Simulation summary

[r2SCAN with HSE06 band edges] Ta₃N₅ in Cmcm, tantalum-site molybdenum, 8f position, fractional coordinates 0, 0.13, 0.56, with the compound's decomposition products as reservoirs: midgap formation energy = 0.71 eV
[DFT-HSE06] SnCsH in P2₁/m: calculated electronic band gap of a single layer = 0.84 eV
[r2SCAN with HSE06 band edges] SbP₅O₁₄ in Pnma, antimony self-interstitial, under the most favorable growth conditions for the defect (remark: further charges may be stable): midgap formation energy = 1.91 eV
[DFT-r2SCAN] andalusite (Al₂SiO₅), neutral vacancy on the silicon sublattice, Si-rich: E_f = 13.92 eV